Simulation summary

Within r²SCAN shifted to the HSE06 gap, TlRa2Cu2CmO7 (Pmm2, No. 25) is found to have a RI at 589 nm (along a) of 2.73, a b-axis refractive index at 589 nm of 2.24 and a nc(589 nm) of 2.73.
Within r²SCAN shifted to the HSE06 gap, LaCuSnS3 (Cmcm, No. 63) is found to have a long-wavelength refractive index of 2.94, an ε∞ of 8.63, a real refractive index (589 nm) of 3.36, a long-wavelength birefringence of 0.262, a birefringence value (Δn) at λ = 589 nm of 0.406 and a direct optical absorption onset E_onset at 1 μm⁻¹ of 2.26 eV.
C26H34N2O4S4 (P-1, No. 2) was studied in r²SCAN+SOC, where its magnitude of the valence-band spin splitting equals 0.00 meV, its linear-in-k valence-band spin-splitting parameter equals 0.00 eV Å, its spin-orbit-induced spin splitting in the conduction band equals 0.00 meV and its conduction band spin splitting parameter αc equals 0.00 eV Å.
Within DFT-r2SCAN, 189Os Mössbauer spectroscopy of Ra2AcOsO6 (Fm-3m, No. 225) is found to have a δ(Os) relative to the ¹⁸⁹Ir source of -0.20 mm/s.